| formula | system | theory | remark | result |
|---|---|---|---|---|
| gaseous CrO2Me2 | name: dimethyldioxochromium | CCSD(T)//ωB97X-D3(BJ) | not checked against measurements; a large triples correction | vertical electron affinity 1.79 eV; anion vertical detachment energy 2.64 eV |
| N-substituted O site in an a-Al<sub>2</sub>O<sub>3</sub> stack with TiN(001) electrodes on both sides and 5.2 more O per square nanometre | amorphous Al<sub>2</sub>O<sub>3</sub> region, 9.0 Å away from the last atomic plane of the electrode at interface 1, bonded to 3×Al, 8.6×10¹³ cm⁻² | DFT-HSE06 | one site in one model; another charge is nearly as low | charge state at the electrode's Fermi level 0.00 e; number of Bader electrons that the electrode gains from the defect 0.01; length of the N atom's shortest bond, to Al 1.86 Å; Bader charge of the N atom -1.67 e |